Computed values

crystal & case & method & remark & energy of the transition state less that on the clean surface, both relative to the gas [eV] \\
\hline
the reaction Ir(CH2CHCHCH2)(Cp)* → Ir(CH2CHCHCH2)* + (Cp)* on Ir(211) precovered with 7.7 NH per nm² & 1.82 nm² cell & optB88-vdW//rev-vdW-DF2 & the same calculation in rev-vdW-DF2 missed its lab check on clean surfaces' barriers; the clean surface was searched harder than the layer; the clean surface's value is doubtful & 3.69 \\
the reaction CH3CH2I* → CH2CH2I* + H* on Ru(0001) precovered with 2.9 tmm per nm² & 1.02 nm² cell, tmm: trimethylenemethane & rev-vdW-DF2 & this method missed its lab check on clean surfaces' barriers; it binds differently on the clean surface; the clean surface's value is doubtful; further bonds break past the saddle & 1.84 \\
reaction Ru(acac)2(CO)2* → Ru(acac)(CO)2* + acac* on Al-terminated RuAl(100) precovered with 2.5 CH3 per nm² & 1.61 nm² cell, acac: acetylacetonate & RPBE//rev-vdW-DF2 & the clean surface was searched harder than the layer; it binds differently on the clean surface & 0.49 \\
bond-breaking step CH$_3$CH(CH$_3$)OH* → CH$_3$CH(CH$_3$)O* + hydrogen adatom on molybdenum (110) with a preadsorbed C$_6$H$_6$ density of 1.7 nm⁻² & surface cell area 1.75 nm² & optB88-vdW//rev-vdW-DF2 & the same calculation in rev-vdW-DF2 missed its lab check on clean surfaces' barriers; the clean surface's cell may differ in width & 0.05 \\
elementary step RhCl(PF3)2* + Al* ⟶ Rh(PF3)2* + AlCl* on Al-precovered Rh(211) at 5.6 Al per nm² & supercell area of 1.78 nm² & r2SCAN+rVV10//rev-vdW-DF2 & the same calculation in rev-vdW-DF2 missed its lab check on clean surfaces' barriers; the clean surface was searched harder than the layer; the slab's lower magnetic state isn't used; the clean surface's cell may differ in width; the clean surface's value is doubtful & 0.53 \\
fragmentation of adsorbed Ti(CH$_3$)Cl$_3$ into adsorbed Ti(CH$_2$)Cl$_3$ and one hydrogen adatom on the Si-terminated (111) face of C54 TiSi$_2$ precovered with iodine at an areal density of 5.9 atoms/nm² & surface cell area 1.36 nm² & RPBE//rev-vdW-DF2 & the layer has a lower arrangement that the search missed; the surface itself rearranges; it binds differently on the clean surface & 1.82 \\
reaction Cu(dmap)2* → Cu(dmap)* + dmap* on Al-terminated θ-CuAl2(001) precovered with 10.9 O per nm² & 1.83 nm² cell, dmap: 1-dimethylamino-2-propoxide & r2SCAN+rVV10//rev-vdW-DF2 & the same calculation in rev-vdW-DF2 missed its lab check on clean surfaces' barriers; the layer has a lower arrangement that the search missed; the surface itself rearranges; the layer rearranges into a higher form than its reference, and a lower one may exist; the clean surface was searched harder than the layer; it binds differently on the clean surface; the clean surface's cell may differ in width; the clean surface's value is doubtful & 1.48 \\
fragmentation of surface-bound Co(CH$_2$CHCH$_2$)(CO)$_3$ into surface-bound Co(CO)$_3$ and CH$_2$CHCH$_2$ on CoSi(100) with Co/Si termination and a pre-existing Si adlayer of 14.1 atoms nm⁻² & surface cell area 1.56 nm² & RPBE//rev-vdW-DF2 & the barrier may be far too high, as the path may not begin at the reactant's lowest pose; the surface itself rearranges; DFT didn't follow the whole path; it binds differently on the clean surface & 0.29 \\
splitting of surface-bound Ni(CH$_2$CHCH$_2$)$_2$ into adsorbed Ni(CH$_2$CHCH$_2$)(CH$_2$CCH$_2$) and one hydrogen adatom on the silicon-terminated (111) face of NiSi$_2$ precovered with 7.8 chlorine atoms per square nanometer & surface cell area 1.15 nm² & RPBE//rev-vdW-DF2 & the surface itself rearranges; the layer rearranges into a higher form than its reference, and a lower one may exist; it binds differently on the clean surface & 4.11 \\
reaction AlI$_3$* → AlI$_2$* + I* on Al/Ni-terminated NiAl(110) precovered with 3.7 (Cp) per nm² & surface cell area 1.64 nm² & r2SCAN+rVV10//rev-vdW-DF2 & the same calculation in rev-vdW-DF2 missed its lab check on clean surfaces' barriers; the barrier may be too high, as the path starts above the reactants' lowest state; the saddle has no imaginary mode on a rigid slab; it binds differently on the clean surface; the clean surface's cell may differ in width; the clean surface's value is doubtful & 2.54 \\
the reaction Al(N(CH3)2)* → Al* + N(CH3)2* on Al/Rh-terminated RhAl(110) precovered with 5.9 P per nm² & 1.01 nm² cell & rev-vdW-DF2 & this method missed its lab check on clean surfaces' barriers; the barrier may be too high, as the path starts above the reactants' lowest state; the surface itself rearranges & -0.24 \\
the reaction Si2Cl6* → SiCl2SiCl3* + Cl* on Si-terminated NbSi2(10-12) precovered with 3.9 CH3O per nm² & 1.53 nm² cell & optB88-vdW//rev-vdW-DF2 & the same calculation in rev-vdW-DF2 missed its lab check on clean surfaces' barriers; the layer rearranges into a higher form than its reference, and a lower one may exist; it binds differently on the clean surface & -0.08 \\